1. Mo-doped β-Ga₂O₃ (C2/m, 1.67% of Ga sites substituted, 6.3×10²⁰ cm⁻³), periodic array of neutral dopants, site beside 6 O, at the undoped r2SCAN lattice, no spin-orbit coupling: LAK on r²SCAN geometries (remark: not checked against measurements) share of the conduction band edge on Mo 0.5 %, spin splitting of the conduction band edge (minority minus majority) 0.008 eV